When the Ta–H complex ($\mathrm{Ta_{Hf}}$–$\mathrm{H_{i}}$) in m-HfO$_{2}$ (overall spin moment 0 μB when the defect charge is +2, 1 μB when it is +1, metastable arrangement when it is +1) is calculated with HISS (remark: one charge is never the lowest (negative U); the pair isn't bound at some charges; such values missed their lab check), the E$_{em}$^vert (e⁻ capture, initial q = +2) is 0.75 eV and the vertical electron photoionization energy of the defect in charge state +1 is 2.68 eV.